First-principles data

hexagonal Er1 Mg1 Pd1 (space group #189), (11-20) slab, another cut / DFT-r2SCAN / surface energy: 1.15 J/m2
delta′-dititanium nitride (space group #141), (001) slab / DFT-r2SCAN / surface energy: 2.06 J/m2
hexagonal Cu3 Mg2 Si1 (space group #194), (10-12) slab / DFT-r2SCAN / surface energy: 1.33 J/m2
orthorhombic Al1 B1 Mg1 O5 Zn1 (space group #55), (001) slab / DFT-r2SCAN / surface energy: 1.09 J/m2
orthorhombic Mg3 Si2 Th4 (space group #38), (001) slab / DFT-r2SCAN / surface energy: 0.82 J/m2
monoclinic La3 N8 Ta3 (space group #7), (11-1) slab / DFT-r2SCAN / surface energy: 1.37 J/m2
orthorhombic Co8 Li3 Si8 Ti3 V5 (space group #25), (142) slab, no spin / DFT-r2SCAN (remark: may be polar) / surface energy: 2.56 J/m2
Pd4Au3Bi (space group I4/mmm), (001) surface / r2SCAN+rVV10 / surface energy: 1.34 J/m2
tetragonal Ni1 Rh2 Ti1 (space group #131), (112) slab, no spin / DFT-r2SCAN / surface energy: 2.39 J/m2
monoclinic Cu3 Ir8 Li4 Sb4 Sc3 Sn6 Zr7 (space group #8), (201) slab / DFT-r2SCAN (remark: may be polar) / surface energy: 1.57 J/m2
Nd2Ti3O9 (space group Cm), (110) surface / DFT-r2SCAN / surface energy: 1.21 J/m2
Cs2AgCrTe4 (space group Fddd), (013) surface / r2SCAN+rVV10 (remark: perhaps lowered by a distortion) / surface energy: 0.24 J/m2